formula & space group & system & functional & remark & formation energy [eV] \\
\hline
WMo intermetallic & C2/m & neutral V$_{\mathrm{Mo}}$ defect (next to 4 Mo and 4 W), 24-atom cell, Mo-rich & r²SCAN & - & 3.49 \\
Hf$_{2}$Ti$_{3}$C$_{2}$N$_{3}$ & R3m & neutral V$_{\mathrm{C}}$ defect (site 2 of 2), 40-atom cell, from the pure elements & PBEsol & - & 1.29 \\
rock-salt PbTe & Fm-3m & neutral Pb vacancy, 32-atom cell, Te-rich & PBE & - & 1.33 \\
Ga$_{3}$InTeSe$_{3}$ & P3m1 & neutral V$_{\mathrm{Ga}}$ defect (next to 1 Ga and 3 Se), under -0.75% of biaxial strain in the (0001) plane (on the ordered crystal's own axes), 32-atom cell, from the pure elements & LDA & doubtful: it includes the strain energy of another functional's geometry & 1.39 \\
zinc aluminum indium selenide (ZnAlInSe$_{4}$) & I-4 & neutral V$_{\mathrm{Al}}$ defect, 35-atom cell, from the pure elements & PBE & doubtful & 4.95 \\
Mo$_{3}$WSeTe$_{7}$ & P3m1 & neutral V$_{\mathrm{Mo}}$ defect (site 1 of 3), 36-atom cell, from the pure elements & optB86b-vdW & doubtful: it includes the strain energy of another functional's geometry & 3.49 \\
SnGe$_{5}$N$_{8}$ & Pm & neutral V$_{\mathrm{N}}$ defect (site 7 of 8), 28-atom cell, from the pure elements & PBEsol & - & 2.36 \\
cadmium titanium tin oxide (Cd$_{2}$TiSnO$_{6}$) & R3 & neutral H$_{\mathrm{i}}$ defect, 40-atom cell, from the pure elements & SevenNet-l3i5 (machine-learned potential) & - & 0.14 \\